DFT results

Q: What does r²SCAN give for Ni13Ga2 intermetallic [P-1]?
A: The magnetisation is 0.49 T and the spin polarisation at Fermi level is -62 %.

Q: What does r2SCAN+U give for KCoB4O6F3 [P21/c]?
A: The distance to the next valence band of its spin is 0.00 eV and the distance to the valence top of the other spin is 0.24 eV.